{"formula": "tetragonal RhCu2", "sg": "P4/nmm", "xc": "r²SCAN", "density [g/cm3]": 10.33, "energy above the convex hull of competing phases [meV atom⁻¹]": 27, "atomization energy per atom [eV per atom]": 4.38, "total density of states (TDOS) at E_F [per eV per atom]": 0.56}
{"formula": "antifluorite dicalcium stannide", "experiment": "Ca2Sn (Pnma): density 3.47 g/cm³ (single crystal, 273 K)", "xc": "GGA-PBE", "density [g/cm3]": 3.05, "atomization energy per atom [eV per atom]": 2.95}
{"formula": "tetragonal Ru2MoSb", "sg": "I4/mmm", "xc": "r²SCAN", "density [g/cm3]": 11.20, "energy above the convex hull of competing phases [meV atom⁻¹]": 229, "atomization energy per atom [eV per atom]": 5.10, "total density of states (TDOS) at E_F [per eV per atom]": 0.66}
{"formula": "rhombohedral Ag3TeBr", "sg": "R3", "xc": "r2SCAN+rVV10", "density [g/cm3]": 7.13, "energy above the convex hull of competing phases [meV atom⁻¹]": 34, "atomization energy per atom [eV per atom]": 2.90}
{"formula": "orthorhombic LaTeI", "sg": "Pnma", "xc": "r2SCAN+rVV10", "density [g/cm3]": 6.20, "energy above the convex hull of competing phases [meV atom⁻¹]": 78, "atomization energy per atom [eV per atom]": 4.49}
{"formula": "monoclinic Be3Ga2B2S9", "sg": "Cc", "xc": "r²SCAN", "density [g/cm3]": 2.98, "energy above the convex hull of competing phases [meV atom⁻¹]": 40, "atomization energy per atom [eV per atom]": 4.34}
{"formula": "monoclinic PbFe2Te4", "sg": "C2/m", "xc": "r2SCAN+rVV10", "density [g/cm3]": 6.38, "energy above the convex hull of competing phases [meV atom⁻¹]": 133, "atomization energy per atom [eV per atom]": 3.36}
{"formula": "ZrTaS3", "sg": "P-31m", "xc": "GGA-PBE", "density [g/cm3]": 6.01, "energy above the convex hull of competing phases [meV atom⁻¹]": 82, "atomization energy per atom [eV per atom]": 5.97, "total density of states (TDOS) at E_F [per eV per atom]": 0.60}
{"formula": "triclinic MnCrI5", "sg": "P-1", "xc": "r2SCAN+U+rVV10", "density [g/cm3]": 5.24, "energy above the convex hull of competing phases [meV atom⁻¹]": 79}
{"formula": "wurtzite GaN", "sg": "P63mc", "experiment": "density 6.1 g/cm³ (wurtzite, 300 K), cohesive energy 4.48 eV per atom (printed per chemical bond, four bonds per atom pair)", "xc": "r²SCAN", "density [g/cm3]": 6.11, "energy above the convex hull of competing phases [meV atom⁻¹]": -645, "atomization energy per atom [eV per atom]": 4.47}
{"formula": "rhombohedral Fe8N7", "sg": "R3m", "xc": "r²SCAN", "density [g/cm3]": 5.60, "energy above the convex hull of competing phases [meV atom⁻¹]": 82, "atomization energy per atom [eV per atom]": 4.78, "total density of states (TDOS) at E_F [per eV per atom]": 0.30}
{"formula": "orthorhombic RbGdZnSe3", "sg": "Cmcm", "xc": "r2SCAN+rVV10", "density [g/cm3]": 5.31, "energy above the convex hull of competing phases [meV atom⁻¹]": -3, "atomization energy per atom [eV per atom]": 4.10}
{"formula": "cubic perovskite strontium ferrate(IV)", "experiment": "density 5.488 g/cm³ (perovskite, from unit-cell volume)", "xc": "r2SCAN+U", "density [g/cm3]": 5.57, "energy above the convex hull of competing phases [meV atom⁻¹]": -23, "total density of states (TDOS) at E_F [per eV per atom]": 0.11}
{"formula": "Cs4Ba3Mg10P10", "sg": "I4/mmm", "xc": "LAK", "density [g/cm3]": 3.46, "energy above the convex hull of competing phases [meV atom⁻¹]": 34}
{"formula": "Zr4Ni5Sn4", "sg": "R3m", "xc": "GGA-PBE", "density [g/cm3]": 7.90, "atomization energy per atom [eV per atom]": 5.33, "total density of states (TDOS) at E_F [per eV per atom]": 0.31}
{"formula": "monoclinic Cs2PtIrO4", "sg": "C2/m", "xc": "r²SCAN", "density [g/cm3]": 6.82, "energy above the convex hull of competing phases [meV atom⁻¹]": 29, "atomization energy per atom [eV per atom]": 4.30, "total density of states (TDOS) at E_F [per eV per atom]": 0.25}
{"formula": "rhombohedral TlLuTe2", "sg": "R-3m", "experiment": "density 7.73 g/cm³ (α-NaFeO2 type, X-ray density)", "xc": "r2SCAN+rVV10", "density [g/cm3]": 7.99, "energy above the convex hull of competing phases [meV atom⁻¹]": -50, "atomization energy per atom [eV per atom]": 4.14}
{"formula": "orthorhombic CaSc2S4", "sg": "Pnma", "xc": "r²SCAN", "density [g/cm3]": 2.95, "energy above the convex hull of competing phases [meV atom⁻¹]": -5, "atomization energy per atom [eV per atom]": 5.41}
{"formula": "triclinic titanium(III) chloride (TiCl3)", "sg": "P-1", "experiment": "TiCl3 (phase not stated): density 2.66 g/cm³ (298 K, printed as relative density)", "xc": "r2SCAN+U+rVV10", "density [g/cm3]": 2.66}
{"formula": "orthorhombic Cs2MoTc2As3", "sg": "Amm2", "xc": "r2SCAN+rVV10", "density [g/cm3]": 6.02, "atomization energy per atom [eV per atom]": 4.28, "total density of states (TDOS) at E_F [per eV per atom]": 0.209}
{"formula": "hexagonal Li5MnN2", "sg": "P6/mmm", "xc": "r²SCAN", "density [g/cm3]": 2.20, "atomization energy per atom [eV per atom]": 3.06, "total density of states (TDOS) at E_F [per eV per atom]": 0.07}
{"formula": "hexagonal barium monoxide (BaO)", "sg": "P63/mmc", "experiment": "BaO (Fm-3m): density 5.992 g/cm³, cohesive energy 5.12 eV per atom (atomization enthalpy at 298 K, from measured heats, thermochemical cycle)", "xc": "GGA-PBE", "density [g/cm3]": 5.98, "energy above the convex hull of competing phases [meV atom⁻¹]": 14, "atomization energy per atom [eV per atom]": 5.01}
{"formula": "K2NbVCl6", "sg": "C2/m", "xc": "r2SCAN+U+rVV10", "density [g/cm3]": 2.90, "energy above the convex hull of competing phases [meV atom⁻¹]": 98}
{"formula": "hexagonal Mg2Ni6BH", "sg": "P63mc", "xc": "r²SCAN", "density [g/cm3]": 6.60, "energy above the convex hull of competing phases [meV atom⁻¹]": 48, "atomization energy per atom [eV per atom]": 4.19, "total density of states (TDOS) at E_F [per eV per atom]": 0.08}